Simulation summary

| Compound | Space group | Case | Method | Remark | Result | observed |
|---|---|---|---|---|---|---|
| Mg6MnO8 | Fm-3m | - | r2SCAN+U+rVV10 | - | shear modulus μ 117 GPa; modulus of elasticity in tension 280 GPa | - |
| Zn7Ta8VO28 | #1 | - | PBE0 | the magnetic order is undecided | largest atom-resolved magnetic moment 2.12 μ_B; volume magnetization μ0M 0.06 T | - |
| Dy5Hg2Bi | #140 | - | DFT (r2SCAN) | 4f moments left out | net magnetic moment μ 0.00 μB per atom | - |
| triiron aluminide (Fe3Al) | #166 | - | DFT (r2SCAN) | - | largest atom-resolved magnetic moment 2.64 μ_B; volume magnetization μ0M 1.74 T; abs(P(EF)) 3 %; magnetic energy difference ΔE = E_other − EFM (lowest-energy other order) 117 meV per magnetic atom | Fe3Al (Fm-3m): saturation magnetisation = 1.4 T; Fe3Al (ordered bcc, Fm-3m): ordered moment = 2.14 μB (for Fe, Fe site with eight Fe neighbours) |
| Sr8Rh16B16F | C2 | no spin | DFT (r2SCAN) | - | computed Eg 0.00 eV | - |
| Sr2Pt10H | #35 | - | DFT (r2SCAN) | - | net magnetic moment μ 0.00 μB per atom | - |
| Hg3SeS2 | Cc | - | DFT (r2SCAN) | - | bulk elastic modulus 55 GPa | - |
| GdLuO3 | #62 | - | r2SCAN+U, at the ground state's structure | - | predicted Ce³⁺ 5d level position below the host CBM 0.41 eV | - |
| Ti4TaC4 | C2/m | (31-2) surface | DFT (r2SCAN) | on (31−2), with the saddle 0.27 eV below the gas | Ea(NH3(g) dissociative adsorption, r2SCAN) 0.00 eV | - |
| BaGa(BO3)F2 | #176 | - | G₀W₀@r2SCAN | - | computed difference between the direct and fundamental G0W0 band gaps without excitonic effects 0.40 eV | - |
| Nb5GaC2(013) surface | #71 | - | DFT (r2SCAN) | perhaps lowered by a distortion | surface formation energy 2.11 J/m2 | - |
| ordered Hg0.5Cd0.5Te(112) surface | #115 | - | r2SCAN+rVV10 | - | surface formation energy 0.31 J/m2 | - |
| NdCr2B6 | #71 | - | DFT (r2SCAN) | - | elongation of the equilibrium crystal shape 1.1; flatness of the Wulff polyhedron 1.126; largest {hkl} Wulff area fraction 38 %; Wulff-averaged surface energy 2.31 J/m2; formation energy ΔEf for a 5 nm crystallite -0.341 eV/atom; equilibrium morphology sphericity 0.94 | - |
| BaPt3Cu2 | P6/mmm | (21-31) surface | DFT (r2SCAN) | - | vacuum work function 3.96 eV | - |
| TaMo2O6 | #102 | - | r2SCAN+U | - | largest atom-resolved magnetic moment 1.69 μ_B; volume magnetization μ0M 0.00 T | - |
| ordered Cd0.75Zn0.25Te | #121 | - | derived from a search for surface states (r2SCAN) | - | semilocal Eg(surface)/Eg(bulk) 100 % | - |
| K2CuTaO4 | P4/mmm | (102) surface | DFT (r2SCAN) | - | surface formation energy 0.78 J/m2 | - |
| Ga2BiP | #122 | Mg(i) | r2SCAN+rVV10 | with one Ga atom pushed out of its site | single-Mg insertion potential -0.66 V; volume occupied by a single inserted Mg atom 25.3 Å3 | - |
| B1 rubidium iodide | - | - | DFT (r2SCAN) | - | shear modulus μ 6 GPa; modulus of elasticity in tension 14 GPa | shear modulus = 4.9 GPa (polycrystal, 298 K), Young's modulus = 13 GPa (polycrystal, 298 K) |
| CuBe2GaTe4 | #121 | - | DFT (r2SCAN) | - | computed Eg 1.09 eV | - |
| Li6Ni9(PO4)8 | #2 | - | r2SCAN+U | - | bulk elastic modulus 81 GPa | - |
| tritin tetroxide (Sn3O4) | #14 | Ta(Sn) | the study of a defect (r2SCAN+rVV10, against HSE06's band edges) | - | defect formation energy E_f (EF at midgap, most favorable chemical potentials) 0.03 eV | - |
| Zr2FeNiSb2 | R3m | (11-20) surface, no spin | DFT (r2SCAN) | - | vacuum work function 3.96 eV | - |
| ordered CdSnSb0.5As1.5 | #5 | Ge(Sb) | the study of a defect (r2SCAN+rVV10, against HSE06's band edges) | - | defect formation energy E_f (EF at midgap, most favorable chemical potentials) 0.83 eV; defect formation energy at mid-gap on the lowest-energy site under the most favorable growth conditions 0.83 eV | - |